First-principles data

1. ordered Cd0.5Zn0.5Se (P-4m2): Stillinger-Weber (force field) volume 25.1 Å³ per atom
2. boron subarsenide (B6As), (0001) facet, 7.9 Å thick film: DFT (PBEsol) mean distance to the nearest neighbour 1.745 Å, distance between the film's outermost nuclei 6.414 Å, shortest distance between two atoms 1.588 Å
3. Ta3Nb3PN5 (C2): DFT (PBEsol) mean distance from P to its 6 nearest neighbours 2.359 Å, mean distance from N to its 6 nearest neighbours 2.262 Å
4. InB5N6 (P31m): DFT (PBEsol) energy of formation -0.87 eV per atom
5. KNaAg4S3 (Cm): r2SCAN meta-GGA mean distance from K to its 13 nearest neighbours 3.409 Å, mean distance from Na to its 13 nearest neighbours 3.382 Å
6. ordered BiBr1.5I1.5 (Cm), 2D sheet, 2 ML: DFT (PBE) theoretical band gap 2.47 eV
7. InGaZnO4 (R3m), (11-20) facet, 4.9 Å thick film: DFT (PBEsol) electron affinity 4.64 eV
8. Al3As2Sb (P3m1), neutral As-on-Sb antisite (site 2 of 2), 36-atom cell, from the pure elements: DFT (PBE) defect formation energy -0.83 eV
9. IrPtO4 (Cmmm): DFT (PBEsol) lattice constant a 6.348 Å, lattice constant b 6.385 Å, lattice constant c 3.187 Å
10. In2AlN3 (Cmc21): HSE06@PBE theoretical smallest direct gap 2.001 eV
11. γ-GaSe (R3m), substitutional bromine on the selenium site (Br_Se) (site 1 of 2), +2% (0001) epitaxial strain, dopant fraction 1/14: PBE+D3(BJ) lattice constant a 3.855 Å, lattice constant c 23.47 Å, mean distance from the doped site to its 3 nearest neighbours 2.695 Å, change in volume per atom 0.147 %
12. Si2C (C2221): BLYP density of states within about 0.4 eV of the Fermi level 0.052 states/eV per atom